With MEAM (force field), we obtain for MnFe7 (Cmmm) (+1% biaxial strain in the (010) plane) a mean atomic volume of 12.0 A^3/atom.